Within r²SCAN, LuTaOs<sub>4</sub>Sn<sub>2</sub> (space group No. 123) is found to have a modulus of rigidity (G) of 121 GPa and a modulus of elasticity of 310 GPa.
Co2Al2S5 (space group P1) was studied in r²SCAN+rVV10, where its maximum local magnetic moment equals 2.36 μB, its saturation magnetization equals 0.05 T and its energy change from FM to the most stable non-FM ordering equals -107 meV per magnetic atom.
Nb<sub>2</sub>Ni<sub>3</sub>P<sub>4</sub> (space group No. 189) was studied in r²SCAN+rVV10, where its computed VBM–CBM gap equals 0.0 eV.
Fe2Se3 (space group C2/c) was studied in HSE06, where its computed VBM–CBM gap equals 1.6 eV.